When Pt4Si (P4/nmm, no. 129) is calculated with SevenNet-0 (machine-learned potential), the shear modulus (VRH average) is 45.54 GPa, the Hill-averaged Young's modulus is 128.1 GPa, the C11 is 284.4 GPa, the C12 is 210.0 GPa, the C13 is 203.3 GPa and the C33 is 257.0 GPa.
When substitutional Hf on the vanadium site (8-fold site) in Ru5V3 (Pbam, no. 55) (1-in-12 replacement) is calculated with HSE06 hybrid DFT (remark: doubtful: it includes the strain energy of another functional's geometry), the energy of substitution is 0.7 eV.